Relaxed structures from a DFT study of a CuInP2S6-type monolayer of CuSbP2S6

They can include metastable forms, forms that only their symmetry keeps from distorting, and reference structures, such as a clean host or a free molecule. Many lattices were held, and may come from another functional.

A free-standing sheet (1 Cu, 2 P, 6 S and 1 Sb atoms), relaxed in r2SCAN+rVV10 with the lattice free:
10
Lattice="5.3762 -3.104 0 5.3762 3.104 0 0 0 18" pbc="T T F"
S 5.249 -1.169 7.28
S 1.74 -0.858 7.28
S 3.764 2.026 7.28
P 0 0 7.852
Sb 7.168 0 8.751
P 0 0 10.096
Cu 3.584 0 10.357
S 7.029 -2.071 10.72
S 9.031 0.915 10.72
S 5.444 1.156 10.72

A free-standing sheet (1 Cu, 2 P, 6 S and 1 Sb atoms), relaxed in r2SCAN+rVV10:
10
Lattice="5.3762 -3.104 0 5.3762 3.104 0 0 0 18" pbc="T T F"
S 5.23 -1.145 7.365
S 1.769 -0.852 7.365
S 3.753 1.998 7.365
P 0 0 7.889
Cu 3.584 0 9
Sb 7.168 0 9
P 0 0 10.111
S 3.753 -1.998 10.635
S 1.769 0.852 10.635
S 5.23 1.145 10.635

A free-standing sheet (1 Cu, 2 P, 6 S and 1 Sb atoms), relaxed in r2SCAN+rVV10:
10
Lattice="5.3762 -3.104 0 5.3762 3.104 0 0 0 18" pbc="T T F"
S 5.249 -1.169 7.283
S 1.74 -0.858 7.284
S 3.764 2.027 7.282
P 0 0 7.856
Sb 7.168 0 8.754
P 0 0 10.1
Cu 3.583 0 10.362
S 7.029 -2.071 10.724
S 9.031 0.915 10.724
S 5.445 1.155 10.722

A free-standing sheet (1 Cu, 2 P, 6 S and 1 Sb atoms), relaxed in r2SCAN+rVV10 with the lattice free:
10
Lattice="5.3374 -3.0815 0 5.3374 3.0815 0 0 0 18" pbc="T T F"
S 5.189 -1.128 7.355
S 1.766 -0.848 7.355
S 3.72 1.976 7.355
P 0 0 7.886
Cu 3.558 0 9
Sb 7.117 0 9
P 0 0 10.114
S 3.72 -1.976 10.645
S 1.766 0.848 10.645
S 5.189 1.128 10.645

A free-standing sheet (1 Cu, 2 P, 6 S and 1 Sb atoms), relaxed in r2SCAN+rVV10:
10
Lattice="5.3762 -3.104 0 5.3762 3.104 0 0 0 18" pbc="T T F"
S 5.186 -1.244 7.238
S 1.655 -0.931 7.288
S 3.665 1.89 7.492
P 5.324 3.043 7.887
Cu 4.226 0 9
Sb 7.123 0 9
P 5.324 -3.043 10.113
S 3.665 -1.89 10.508
S 1.655 0.931 10.712
S 5.186 1.244 10.762

A free-standing sheet (1 Cu, 2 P, 6 S and 1 Sb atoms), relaxed in r2SCAN+rVV10:
10
Lattice="5.3762 -3.104 0 5.3762 3.104 0 0 0 18" pbc="T T F"
S 5.306 -1.175 7.326
S 1.804 -0.89 7.343
S 3.795 1.977 7.38
P 0.034 -0.009 7.888
Cu 3.212 0 9
Sb 7.168 0 9
P 0.034 0.009 10.112
S 3.795 -1.977 10.62
S 1.804 0.89 10.657
S 5.306 1.175 10.674

A free-standing sheet (1 Cu, 2 P, 6 S and 1 Sb atoms), relaxed in r2SCAN+rVV10 while held at one point of the path of reversal:
10
Lattice="5.3762 -3.104 0 5.3762 3.104 0 0 0 18" pbc="T T F"
S 5.185 -1.244 7.254
S 1.656 -0.93 7.304
S 3.666 1.889 7.507
P 5.324 3.043 7.903
Cu 4.228 0 9.015
Sb 7.124 0 9.015
P 5.324 -3.043 10.129
S 3.664 -1.891 10.523
S 1.654 0.932 10.729
S 5.186 1.244 10.777

A free-standing sheet (2 Cu, 4 P, 12 S and 2 Sb atoms), relaxed in r2SCAN+rVV10:
20
Lattice="5.3762 -3.104 0 10.7524 6.2079 0 0 0 18" pbc="T T F"
S 5.546 -1.152 7.121
S 9.15 5.224 7.069
S 12.472 5.155 7.097
S 9.037 -0.983 7.462
S 10.521 1.933 7.464
S 7.097 2.271 7.527
Cu 3.657 -0.088 7.617
P 10.774 6.187 7.705
P 10.746 0.023 8.057
Sb 12.575 3.055 8.85
Sb 7.111 0.002 9.15
P 0.023 0.006 9.943
P 10.724 0.008 10.295
Cu 8.848 3.123 10.383
S 3.795 -2.03 10.473
S 1.789 0.766 10.536
S 10.759 4.23 10.538
S 8.981 0.963 10.903
S 12.359 1.123 10.879
S 5.326 1.224 10.931

A free-standing sheet (2 Cu, 4 P, 12 S and 2 Sb atoms), relaxed in r2SCAN+rVV10:
20
Lattice="5.3762 -3.104 0 10.7524 6.2079 0 0 0 18" pbc="T T F"
S 5.249 -1.169 7.28
S 1.74 -0.858 7.28
S 10.625 1.935 7.28
S 3.764 2.026 7.28
S 7.116 2.246 7.28
S 9.14 5.13 7.28
P 0 0 7.852
P 5.376 3.104 7.852
Sb 7.168 0 8.751
Sb 12.545 3.104 8.751
P 0 0 10.096
P 5.376 3.104 10.096
Cu 3.584 0 10.357
Cu 8.96 3.104 10.357
S 7.029 -2.071 10.72
S 9.031 0.915 10.72
S 12.406 1.033 10.72
S 5.444 1.156 10.72
S 14.408 4.019 10.72
S 10.82 4.26 10.72

A free-standing sheet (1 Cu, 2 P, 6 S and 1 Sb atoms), relaxed in r2SCAN with the lattice free:
10
Lattice="5.4105 -3.1238 0 5.4105 3.1238 0 0 0 18" pbc="T T F"
S 5.328 -1.189 7.294
S 1.717 -0.896 7.294
S 3.776 2.085 7.294
P 0 0 7.881
Sb 7.214 0 8.781
P 0 0 10.127
Cu 3.607 0 10.412
S 7.073 -2.102 10.745
S 9.105 0.928 10.745
S 5.465 1.173 10.745

A free-standing sheet (1 Cu, 2 P, 6 S and 1 Sb atoms), relaxed in r2SCAN:
10
Lattice="5.4105 -3.1238 0 5.4105 3.1238 0 0 0 18" pbc="T T F"
S 5.27 -1.163 7.37
S 1.769 -0.859 7.37
S 3.782 2.021 7.37
P 0 0 7.89
Cu 3.607 0 9
Sb 7.214 0 9
P 0 0 10.11
S 3.782 -2.021 10.63
S 1.769 0.859 10.63
S 5.27 1.163 10.63

A free-standing sheet (1 Cu, 2 P, 6 S and 1 Sb atoms), relaxed in r2SCAN:
10
Lattice="5.4105 -3.1238 0 5.4105 3.1238 0 0 0 18" pbc="T T F"
S 5.329 -1.188 7.279
S 1.718 -0.896 7.28
S 3.777 2.086 7.277
P 0 0 7.865
Sb 7.214 0 8.767
P 0 0 10.111
Cu 3.605 0 10.389
S 7.073 -2.103 10.731
S 9.106 0.929 10.731
S 5.463 1.172 10.727

A free-standing sheet (1 Cu, 2 P, 6 S and 1 Sb atoms), relaxed in r2SCAN with the lattice free:
10
Lattice="5.3633 -3.0965 0 5.3633 3.0965 0 0 0 18" pbc="T T F"
S 5.219 -1.142 7.358
S 1.765 -0.853 7.358
S 3.742 1.994 7.358
P 0 0 7.887
Cu 3.576 0 9
Sb 7.151 0 9
P 0 0 10.113
S 3.742 -1.994 10.642
S 1.765 0.853 10.642
S 5.219 1.142 10.642

A free-standing sheet (1 Cu, 2 P, 6 S and 1 Sb atoms), relaxed in r2SCAN:
10
Lattice="5.4105 -3.1238 0 5.4105 3.1238 0 0 0 18" pbc="T T F"
S 5.225 -1.259 7.245
S 1.645 -0.941 7.287
S 3.692 1.913 7.494
P 5.354 3.062 7.888
Cu 4.281 0 9
Sb 7.173 0 9
P 5.354 -3.062 10.112
S 3.692 -1.913 10.506
S 1.645 0.941 10.713
S 5.225 1.259 10.755

A free-standing sheet (1 Cu, 2 P, 6 S and 1 Sb atoms), relaxed in r2SCAN:
10
Lattice="5.4105 -3.1238 0 5.4105 3.1238 0 0 0 18" pbc="T T F"
S 5.358 -1.194 7.326
S 1.807 -0.901 7.346
S 3.828 2.005 7.379
P 0.038 -0.009 7.888
Cu 3.187 0 9
Sb 7.215 0 9
P 0.038 0.009 10.112
S 3.828 -2.005 10.621
S 1.807 0.901 10.654
S 5.358 1.194 10.674

A free-standing sheet (1 Cu, 2 P, 6 S and 1 Sb atoms), relaxed in r2SCAN while held at one point of the path of reversal:
10
Lattice="5.4105 -3.1238 0 5.4105 3.1238 0 0 0 18" pbc="T T F"
S 5.223 -1.259 7.261
S 1.647 -0.939 7.304
S 3.693 1.912 7.509
P 5.354 3.062 7.903
Cu 4.282 -0.001 9.015
Sb 7.176 0 9.015
P 5.353 -3.062 10.128
S 3.69 -1.914 10.521
S 1.642 0.942 10.732
S 5.224 1.259 10.769

A free-standing sheet (2 Cu, 4 P, 12 S and 2 Sb atoms), relaxed in r2SCAN:
20
Lattice="5.4105 -3.1238 0 10.8211 6.2476 0 0 0 18" pbc="T T F"
S 12.52 5.229 7.113
S 9.201 5.28 7.109
S 5.542 -1.143 7.18
S 9.09 -0.97 7.421
S 10.639 1.921 7.421
S 7.108 2.228 7.466
Cu 3.647 -0.055 7.587
P 10.826 6.243 7.751
P 10.819 0.009 8.01
Sb 12.658 3.086 8.865
Sb 7.164 0.01 9.135
P 0.008 0.003 9.99
P 10.815 0.002 10.249
Cu 8.95 3.131 10.413
S 3.786 -2.102 10.534
S 1.754 0.803 10.579
S 10.846 4.263 10.579
S 12.471 1.104 10.819
S 9.089 0.962 10.886
S 5.382 1.237 10.891

A free-standing sheet (2 Cu, 4 P, 12 S and 2 Sb atoms), relaxed in r2SCAN:
20
Lattice="5.4105 -3.1238 0 10.8211 6.2476 0 0 0 18" pbc="T T F"
S 5.329 -1.188 7.275
S 1.717 -0.897 7.275
S 10.739 1.935 7.275
S 3.775 2.085 7.275
S 7.128 2.227 7.275
S 9.186 5.209 7.275
P 0 0 7.862
P 5.411 3.124 7.862
Sb 7.214 0 8.763
Sb 12.625 3.124 8.763
P 0 0 10.108
P 5.411 3.124 10.108
Cu 3.607 0 10.385
Cu 9.018 3.124 10.385
S 7.073 -2.103 10.726
S 9.106 0.929 10.726
S 12.484 1.021 10.726
S 5.463 1.173 10.726
S 14.516 4.053 10.726
S 10.874 4.297 10.726

A free-standing sheet (1 Cu, 2 P, 6 S and 1 Sb atoms), relaxed in PBEsol with the lattice free:
10
Lattice="5.3349 -3.0801 0 5.3349 3.0801 0 0 0 18" pbc="T T F"
S 5.144 -1.138 7.325
S 1.778 -0.806 7.325
S 3.748 1.944 7.325
P 0 0 7.869
Sb 7.113 0 8.766
P 0 0 10.11
Cu 3.557 0 10.378
S 6.986 -2.025 10.74
S 8.93 0.902 10.74
S 5.424 1.123 10.74

A free-standing sheet (1 Cu, 2 P, 6 S and 1 Sb atoms), relaxed in PBEsol:
10
Lattice="5.3349 -3.0801 0 5.3349 3.0801 0 0 0 18" pbc="T T F"
S 5.163 -1.112 7.377
S 1.791 -0.835 7.377
S 3.716 1.947 7.377
P 0 0 7.888
Cu 3.557 0 9
Sb 7.113 0 9
P 0 0 10.112
S 3.716 -1.947 10.623
S 1.791 0.835 10.623
S 5.163 1.112 10.623

A free-standing sheet (1 Cu, 2 P, 6 S and 1 Sb atoms), relaxed in PBEsol:
10
Lattice="5.3349 -3.0801 0 5.3349 3.0801 0 0 0 18" pbc="T T F"
S 5.144 -1.137 7.296
S 1.778 -0.806 7.296
S 3.748 1.944 7.295
P 0 0 7.839
Sb 7.113 0 8.737
P 0 0 10.08
Cu 3.556 0 10.35
S 6.985 -2.025 10.712
S 8.93 0.901 10.712
S 5.424 1.122 10.71

A free-standing sheet (1 Cu, 2 P, 6 S and 1 Sb atoms), relaxed in PBEsol with the lattice free:
10
Lattice="5.3041 -3.0623 0 5.3041 3.0623 0 0 0 18" pbc="T T F"
S 5.13 -1.098 7.368
S 1.788 -0.831 7.368
S 3.69 1.93 7.368
P 0 0 7.886
Cu 3.536 0 9
Sb 7.072 0 9
P 0 0 10.114
S 3.69 -1.93 10.632
S 1.788 0.831 10.632
S 5.13 1.098 10.632

A free-standing sheet (1 Cu, 2 P, 6 S and 1 Sb atoms), relaxed in PBEsol:
10
Lattice="5.3349 -3.0801 0 5.3349 3.0801 0 0 0 18" pbc="T T F"
S 5.134 -1.221 7.237
S 1.676 -0.919 7.298
S 3.627 1.834 7.508
P 5.282 3.012 7.888
Cu 4.186 0 9
Sb 7.054 0 9
P 5.282 -3.012 10.112
S 3.627 -1.834 10.492
S 1.676 0.919 10.702
S 5.134 1.221 10.763

A free-standing sheet (1 Cu, 2 P, 6 S and 1 Sb atoms), relaxed in PBEsol:
10
Lattice="5.3349 -3.0801 0 5.3349 3.0801 0 0 0 18" pbc="T T F"
S 5.243 -1.158 7.318
S 1.819 -0.886 7.344
S 3.751 1.907 7.418
P 0.035 -0.018 7.888
Cu 3.207 0 9
Sb 7.108 0 9
P 0.035 0.018 10.112
S 3.751 -1.907 10.582
S 1.819 0.886 10.656
S 5.243 1.158 10.682

A free-standing sheet (1 Cu, 2 P, 6 S and 1 Sb atoms), relaxed in PBEsol while held at one point of the path of reversal:
10
Lattice="5.3349 -3.0801 0 5.3349 3.0801 0 0 0 18" pbc="T T F"
S 5.133 -1.221 7.253
S 1.676 -0.919 7.313
S 3.628 1.834 7.524
P 5.282 3.012 7.903
Cu 4.185 -0.001 9.015
Sb 7.055 0 9.015
P 5.282 -3.012 10.128
S 3.626 -1.835 10.508
S 1.675 0.921 10.719
S 5.135 1.221 10.778

A free-standing sheet (2 Cu, 4 P, 12 S and 2 Sb atoms), relaxed in PBEsol:
20
Lattice="5.3349 -3.0801 0 10.6697 6.1602 0 0 0 18" pbc="T T F"
S 5.572 -1.142 7.049
S 9.087 5.178 7.004
S 12.429 5.06 7.06
S 10.383 1.924 7.488
S 3.635 2.053 7.536
Cu 3.681 -0.15 7.646
P 0.058 -0.032 7.639
S 7.115 2.315 7.671
P 10.654 0.028 8.127
Sb 12.488 3.006 8.813
Sb 7.029 -0.002 9.187
P 0.032 0 9.873
S 3.782 -1.92 10.329
P 10.613 0.035 10.361
Cu 8.699 3.113 10.354
S 1.809 0.714 10.512
S 10.63 4.175 10.464
S 8.837 0.974 10.94
S 5.276 1.219 10.996
S 12.23 1.175 10.95

A free-standing sheet (2 Cu, 4 P, 12 S and 2 Sb atoms), relaxed in PBEsol:
20
Lattice="5.3349 -3.0801 0 10.6697 6.1602 0 0 0 18" pbc="T T F"
S 5.144 -1.138 7.292
S 1.778 -0.806 7.292
S 3.748 1.944 7.292
S 10.479 1.942 7.292
S 7.113 2.274 7.292
S 9.083 5.024 7.292
P 0 0 7.836
P 5.335 3.08 7.836
Sb 7.113 0 8.734
Sb 12.448 3.08 8.734
P 0 0 10.077
P 5.335 3.08 10.077
Cu 3.557 0 10.345
Cu 8.891 3.08 10.345
S 6.986 -2.025 10.708
S 8.93 0.902 10.708
S 5.424 1.123 10.708
S 12.321 1.056 10.708
S 14.265 3.982 10.708
S 10.758 4.203 10.708

A free-standing sheet (1 Cu, 2 P, 6 S and 1 Sb atoms), relaxed in LDA with the lattice free:
10
Lattice="5.2715 -3.0435 0 5.2715 3.0435 0 0 0 18" pbc="T T F"
S 5.013 -1.109 7.351
S 1.804 -0.744 7.351
S 3.725 1.853 7.351
P 0 0 7.867
Sb 7.029 0 8.743
P 0 0 10.098
Cu 3.514 0 10.38
S 6.908 -1.977 10.726
S 8.801 0.884 10.726
S 5.377 1.093 10.726

A free-standing sheet (1 Cu, 2 P, 6 S and 1 Sb atoms), relaxed in LDA:
10
Lattice="5.2715 -3.0435 0 5.2715 3.0435 0 0 0 18" pbc="T T F"
S 5.082 -1.084 7.385
S 1.792 -0.816 7.385
S 3.669 1.899 7.385
P 0 0 7.89
Cu 3.514 0 9
Sb 7.029 0 9
P 0 0 10.11
S 3.669 -1.899 10.615
S 1.792 0.816 10.615
S 5.082 1.084 10.615

A free-standing sheet (1 Cu, 2 P, 6 S and 1 Sb atoms), relaxed in LDA:
10
Lattice="5.2715 -3.0435 0 5.2715 3.0435 0 0 0 18" pbc="T T F"
S 5.014 -1.109 7.316
S 1.804 -0.744 7.317
S 3.726 1.854 7.315
P 0 0 7.833
Sb 7.028 0 8.708
P 0 0 10.063
Cu 3.514 0 10.344
S 6.908 -1.978 10.691
S 8.802 0.884 10.691
S 5.376 1.093 10.69

A free-standing sheet (1 Cu, 2 P, 6 S and 1 Sb atoms), relaxed in LDA with the lattice free:
10
Lattice="5.2569 -3.0351 0 5.2569 3.0351 0 0 0 18" pbc="T T F"
S 5.067 -1.077 7.381
S 1.79 -0.814 7.381
S 3.656 1.892 7.381
P 0 0 7.889
Cu 3.505 0 9
Sb 7.009 0 9
P 0 0 10.111
S 3.656 -1.892 10.619
S 1.79 0.814 10.619
S 5.067 1.077 10.619

A free-standing sheet (1 Cu, 2 P, 6 S and 1 Sb atoms), relaxed in LDA:
10
Lattice="5.2715 -3.0435 0 5.2715 3.0435 0 0 0 18" pbc="T T F"
S 5.054 -1.197 7.239
S 1.688 -0.896 7.311
S 3.581 1.789 7.519
P 5.223 2.976 7.89
Cu 4.114 0 9
Sb 6.967 0 9
P 5.223 -2.976 10.11
S 3.581 -1.789 10.481
S 1.688 0.896 10.689
S 5.054 1.197 10.761

A free-standing sheet (1 Cu, 2 P, 6 S and 1 Sb atoms), relaxed in LDA:
10
Lattice="5.2715 -3.0435 0 5.2715 3.0435 0 0 0 18" pbc="T T F"
S 5.132 -1.109 7.357
S 1.812 -0.848 7.363
S 3.698 1.872 7.41
P 0.025 -0.011 7.89
Cu 3.27 0 9
Sb 7.024 0 9
P 0.025 0.011 10.11
S 3.698 -1.872 10.59
S 1.812 0.848 10.637
S 5.132 1.109 10.643

A free-standing sheet (1 Cu, 2 P, 6 S and 1 Sb atoms), relaxed in LDA while held at one point of the path of reversal:
10
Lattice="5.2715 -3.0435 0 5.2715 3.0435 0 0 0 18" pbc="T T F"
S 5.053 -1.197 7.256
S 1.687 -0.896 7.326
S 3.581 1.789 7.535
P 5.222 2.976 7.906
Cu 4.115 -0.001 9.016
Sb 6.968 0 9.016
P 5.223 -2.976 10.126
S 3.581 -1.789 10.497
S 1.687 0.896 10.705
S 5.055 1.197 10.777

A free-standing sheet (2 Cu, 4 P, 12 S and 2 Sb atoms), relaxed in LDA:
20
Lattice="5.2715 -3.0435 0 10.543 6.087 0 0 0 18" pbc="T T F"
S 5.617 -1.149 6.905
S 9.015 5.122 6.897
S 12.391 4.968 7.059
P 0.13 -0.033 7.501
S 10.255 1.829 7.469
S 3.715 1.845 7.744
Cu 3.823 -0.377 8.045
S 7.214 2.402 7.962
P 5.293 3.047 8.28
Sb 12.312 2.938 8.745
Sb 6.931 -0.043 9.255
P 5.264 -3.023 9.719
S 3.745 -1.682 10.038
Cu 8.305 3.123 9.955
S 10.283 4.14 10.256
P 10.449 0.096 10.499
S 1.728 0.664 10.531
S 8.649 1.041 10.941
S 5.199 1.238 11.103
S 12.011 1.246 11.095

A free-standing sheet (2 Cu, 4 P, 12 S and 2 Sb atoms), relaxed in LDA:
20
Lattice="5.2715 -3.0435 0 10.543 6.087 0 0 0 18" pbc="T T F"
S 5.013 -1.109 7.313
S 1.804 -0.744 7.313
S 3.725 1.853 7.313
S 10.285 1.934 7.313
S 7.076 2.3 7.313
S 8.997 4.896 7.313
P 0 0 7.829
P 5.271 3.043 7.829
Sb 7.029 0 8.705
Sb 12.3 3.043 8.705
P 0 0 10.06
P 5.271 3.043 10.06
Cu 3.514 0 10.342
Cu 8.786 3.043 10.342
S 6.908 -1.977 10.687
S 8.801 0.884 10.687
S 5.377 1.093 10.687
S 12.179 1.066 10.687
S 14.073 3.928 10.687
S 10.648 4.137 10.687

A free-standing sheet (2 Cu, 4 P, 12 S and 2 Sb atoms), loosely relaxed in r2SCAN+rVV10:
20
Lattice="10.7524 -6.2079 0 5.3762 3.104 0 0 0 18" pbc="T T F"
S 10.659 -4.313 7.068
S 14.317 -4.051 7.093
S 6.943 1.998 7.124
S 7.123 -3.855 7.462
S 5.343 -1.109 7.458
S 9.127 -1.05 7.515
Cu 3.434 -0.002 7.617
P 16.057 -3.096 7.703
P 5.358 -3.093 8.053
Sb 12.443 -3.091 8.851
Sb 7.156 0.064 9.144
P 16.077 -3.113 9.942
P 5.353 -3.068 10.292
Cu 8.985 -3.007 10.382
S 14.366 -2.109 10.54
S 1.672 0.852 10.477
S 5.102 1.185 10.532
S 3.731 -2.106 10.93
S 7.051 -2.039 10.901
S 10.875 -1.941 10.87

A free-standing sheet (2 Cu, 4 P, 12 S and 2 Sb atoms), loosely relaxed in r2SCAN+rVV10:
20
Lattice="10.7524 -6.2079 0 5.3762 3.104 0 0 0 18" pbc="T T F"
S 6.801 1.88 6.823
S 10.754 -4.334 6.874
S 14.245 -4.058 7.024
S 7.013 -3.782 7.44
P 5.298 3.057 7.47
S 5.038 -1.165 7.751
S 9.149 -1.349 7.967
Cu 2.98 -0.353 8.235
P 10.683 -0.02 8.294
Sb 12.477 -3.074 8.672
Sb 7.152 0.058 9.328
P 10.78 -6.172 9.707
Cu 9.557 -2.776 9.759
S 1.944 0.701 10.034
S 9.218 -4.959 10.248
P 5.43 -3.073 10.531
S 5.121 1.334 10.561
S 7.114 -1.96 10.98
S 9.1 0.919 11.126
S 11.077 -1.859 11.178
